Calculated properties

- CaMgCuO3 in #44, 4 GPa: DFT-PBEsol longest center-to-vertex distance in the Cu coordination polyhedron 1.943 Å, volume strain εV -2.974 %
- Au7Cu3 in #5, -1.5% biaxial strain parallel to (100): DFT-PBE longest center-to-vertex distance in the Cu coordination polyhedron 3.106 Å, lattice strain perpendicular to the (100) planes 2.570 %
- Pt2NiAg2Cu7 in #47, -1.2% biaxial strain parallel to (001): DFT-PBEsol longest center-to-vertex distance in the Cu coordination polyhedron 2.759 Å, lattice strain perpendicular to the (001) planes 1.679 %
- Cu6SnGe in Pmm2, +1% uniaxial strain along [001]: DFT-PBE longest center-to-vertex distance in the Cu coordination polyhedron 2.931 Å, avg. transverse strain εT -0.386 %
- Ag5CuSn2 in #25: DFT-PBEsol longest center-to-vertex distance in the Cu coordination polyhedron 2.972 Å
- orthorhombic Cu2MnGeS4: DFT-PBE longest center-to-vertex distance in the Cu coordination polyhedron 2.328 Å
- Au3Cu4 in #44: DFT-PBEsol longest center-to-vertex distance in the Cu coordination polyhedron 2.916 Å
- Ba2LaCu3O7 in Pmmm: DFT-PBE longest center-to-vertex distance in the Cu coordination polyhedron 2.227 Å
- Ti2CuAl in #65, 6 GPa: DFT-r2SCAN longest center-to-vertex distance in the Cu coordination polyhedron 2.847 Å, volume strain εV -4.221 %
- enargite Cu3AsS4: DFT-PBE longest center-to-vertex distance in the Cu coordination polyhedron 2.330 Å
- KCu2NbSe4 in #40, 1 GPa: DFT-PBE longest center-to-vertex distance in the Cu coordination polyhedron 2.446 Å, volume strain εV -4.528 %
- CuAlF4 in #65: PBE+D3(BJ) longest center-to-vertex distance in the Cu coordination polyhedron 2.171 Å
- NbCoCu in #74, uniaxial strain ε = -1.2% along [001]: DFT-PBEsol longest center-to-vertex distance in the Cu coordination polyhedron 2.375 Å, avg. transverse strain εT 0.454 %
- InCu7O4 in #10, uniaxial strain ε = -1% along [001]: DFT-PBEsol longest center-to-vertex distance in the Cu coordination polyhedron 1.858 Å, avg. transverse strain εT 0.577 %
- CuGaPCl in I212121, +1% biaxial strain in the (100) plane: DFT-PBEsol longest center-to-vertex distance in the Cu coordination polyhedron 2.202 Å, lattice strain perpendicular to the (100) planes -0.805 %
- Cu3CSe in #38, uniaxial strain ε = -1.6% along [010]: DFT-PBE longest center-to-vertex distance in the Cu coordination polyhedron 2.055 Å, avg. transverse strain εT 0.693 %
- Ni4AuCuSn2 in #38, uniaxial strain ε = -1% along [100]: DFT-PBEsol longest center-to-vertex distance in the Cu coordination polyhedron 2.851 Å, avg. transverse strain εT 0.426 %
- CuGaSeTe in #9, -1% biaxial strain parallel to (100): DFT-PBE longest center-to-vertex distance in the Cu coordination polyhedron 2.574 Å, lattice strain perpendicular to the (100) planes 0.629 %
- RuPtCu2Al8 in #5, +1% biaxial strain parallel to (001): DFT-PBE longest center-to-vertex distance in the Cu coordination polyhedron 2.658 Å, lattice strain perpendicular to the (001) planes -1.261 %
- Ag3Cu3Sn2 in #25, -0.75% biaxial strain parallel to (001): DFT-PBEsol longest center-to-vertex distance in the Cu coordination polyhedron 3.075 Å, lattice strain perpendicular to the (001) planes 1.100 %
- TiCuAl2 in #44, uniaxial strain ε = +4.5% along [010]: DFT-PBE longest center-to-vertex distance in the Cu coordination polyhedron 3.038 Å
- Hf4AgCu in #12, uniaxial strain ε = -2% along [001]: DFT-PBEsol longest center-to-vertex distance in the Cu coordination polyhedron 3.168 Å, avg. transverse strain εT 0.703 %
- Cu4Al3 in C2/m, +1% biaxial strain in the (001) plane: DFT-r2SCAN longest center-to-vertex distance in the Cu coordination polyhedron 2.766 Å, lattice strain perpendicular to the (001) planes -1.472 %
- CoCu in #12, uniaxial strain ε = -1.6% along [100]: DFT-PBE longest center-to-vertex distance in the Cu coordination polyhedron 2.726 Å, avg. transverse strain εT 0.730 %